Simulation summary

Compound  Symmetry  Method  Volume per atom [Å³ per atom]
NaYCu2P2  P-3m1, no. 164  r2SCAN  18
Mg2Ru2Al  I4/mmm, no. 139  r2SCAN  16
CaHgGe  P6_3/mmc, no. 194  r2SCAN  24
CaCuN  P4_2/mmc, no. 131  r2SCAN  15
W9Al2Si  Immm, no. 71  r2SCAN  15
LaVTcB6  Imm2, no. 44  r2SCAN  10
Sc2TeO6  P312  HSE06  12
Ba2HfSnO6  I4/mmm, no. 139  HSE06  14